Simulation summary

- hydroxylated (101) surface of α-cristobalite SiO2, 4.9 OH nm⁻², all single silanols, reaction O-H* + Co(acac)2 → O-Co(acac)* + Hacac (first ligand exchange), surface supercell of 1.63 nm²: rev-vdW-DF2//r2SCAN+rVV10 (remark: not checked against measurements; a structure isn't fully relaxed) adsorption energy before reaction (negative if bound) -1.00 eV, reaction energy (from the separated reactants to the separated products) 0.29 eV, reaction energy (from the separated reactants to the separated products, at the best site found) -0.01 eV, reaction energy (from the separated reactants to the adsorbed products, before desorption) -0.61 eV